Simulation summary

* NbSi2 (Cmcm, #63), in the ZrSi2 lattice: DFT-r2SCAN nearest-neighbor distance averaged over all atoms 2.603 angstrom, average distance from the Nb site to its 10 nearest neighbors 2.815 angstrom
* 1T-TaSe2 (P-3m1), -4.5% biaxial strain in the (0001) plane, other dimensions held: PBE+D3(BJ) nearest-neighbor distance averaged over all atoms 2.566 angstrom, shortest Ta–neighbor distance in the first coordination shell 2.566 angstrom, maximum first-shell bond length around tantalum 2.566 angstrom
* In3Ga3S2Se4 (Cm), -3% uniaxial strain along [100], other dimensions held: r²SCAN+D3(BJ) nearest-neighbor distance averaged over all atoms 2.467 angstrom, shortest Se–neighbor distance in the first coordination shell 2.429 angstrom, maximum first-shell bond length around selenium 2.626 angstrom
* Cr2TiS4 (C2/m), +2% uniaxial strain along [001], other dimensions held: DFT-PBEsol nearest-neighbor distance averaged over all atoms 2.374 angstrom, shortest S–neighbor distance in the first coordination shell 2.332 angstrom, maximum first-shell bond length around sulfur 2.466 angstrom
* SnInAg6 (P4/mmm, #123), +3% (001) biaxial strain, out-of-plane dimension fixed: DFT (LDA) nearest-neighbor distance averaged over all atoms 2.948 angstrom, shortest Sn–neighbor distance in the first coordination shell 2.973 angstrom, maximum first-shell bond length around tin 2.980 angstrom
* Ti3CN2 (Immm, #71), -2.4% (001) biaxial strain, out-of-plane dimension fixed: DFT-PBE nearest-neighbor distance averaged over all atoms 2.083 angstrom, shortest Ti–neighbor distance in the first coordination shell 2.083 angstrom, maximum first-shell bond length around titanium 2.133 angstrom
* SnInPd (Amm2, #38), in the CuInSn lattice: DFT-PBEsol nearest-neighbor distance averaged over all atoms 2.829 angstrom, average distance from the Pd site to its 12 nearest neighbors 2.936 angstrom
* Pt3FeZr2 (R-3m, #166), [0001], [1-100] shear strain component = +1.8%: DFT-PBEsol nearest-neighbor distance averaged over all atoms 2.671 angstrom, shortest Zr–neighbor distance in the first coordination shell 2.933 angstrom, maximum first-shell bond length around zirconium 3.192 angstrom
* PdPtSe2S2, two-dimensional crystal, under an in-plane biaxial strain of +1.6%: DFT-PBE nearest-neighbor distance averaged over all atoms 2.317 angstrom, height difference Δz between the highest and lowest atoms 5.866 angstrom, shortest S–neighbor distance in the first coordination shell 2.300 angstrom, maximum first-shell bond length around sulfur 2.369 angstrom
* VSe2, sheet, +3% uniaxial strain along a shortest lattice vector: DFT-PBE nearest-neighbor distance averaged over all atoms 2.491 angstrom, height difference Δz between the highest and lowest atoms 3.124 angstrom, shortest V–neighbor distance in the first coordination shell 2.491 angstrom, maximum first-shell bond length around vanadium 2.515 angstrom, in-plane strain perpendicular to the loading direction -0.334 %
* SnHfS4, two-dimensional crystal: DFT-PBEsol nearest-neighbor distance averaged over all atoms 2.537 angstrom, height difference Δz between the highest and lowest atoms 2.922 angstrom, a 3.609 angstrom, b-axis lattice constant 6.336 angstrom, average distance from the Hf site to its 6 nearest neighbors 2.543 angstrom
* TaTiSiGe (Pmm2, #25), +1.6% (010) biaxial strain, out-of-plane dimension fixed: DFT-PBEsol nearest-neighbor distance averaged over all atoms 2.603 angstrom, shortest Ta–neighbor distance in the first coordination shell 2.580 angstrom, maximum first-shell bond length around tantalum 3.127 angstrom
* PdAuAgIn (F-43m), +1.5% biaxial strain in the (111) plane, other dimensions held: DFT (LDA) nearest-neighbor distance averaged over all atoms 2.776 angstrom, shortest Ag–neighbor distance in the first coordination shell 2.778 angstrom, maximum first-shell bond length around silver 2.818 angstrom
* Nb2PbS6, two-dimensional crystal: DFT-PBEsol nearest-neighbor distance averaged over all atoms 2.507 angstrom, height difference Δz between the highest and lowest atoms 3.916 angstrom, a 3.213 angstrom, b-axis lattice constant 20.46 angstrom, average distance from the Pb site to its 4 nearest neighbors 2.867 angstrom
* MoHfN2 (P-6m2, #187), in the HfZrN2 lattice: DFT-PBE nearest-neighbor distance averaged over all atoms 2.274 angstrom, average distance from the Mo site to its 6 nearest neighbors 2.261 angstrom
* PdFeAs2Se2 (P21, #4), [100], [010] shear strain component = +1.5%: DFT-PBEsol nearest-neighbor distance averaged over all atoms 2.352 angstrom, shortest Se–neighbor distance in the first coordination shell 2.323 angstrom, maximum first-shell bond length around selenium 2.585 angstrom